Calculated properties

Within WC, SbAl (I41/amd) (on the lattice of TiAl) is found to have a DOS within ~0.2 eV of E$_F$ of 0.415 states/eV per atom and an average v$_F$ of 12.28 10⁵ m/s.
Within r²SCAN, orthorhombic NbWSi$_4$ (Amm2) (+1.2% biaxial strain in the (010) plane) is found to have a DOS within ~0.2 eV of E$_F$ of 0.534 states/eV per atom and a mean in-plane stress σ$_∥$ (positive = tensile) of 4.002 GPa.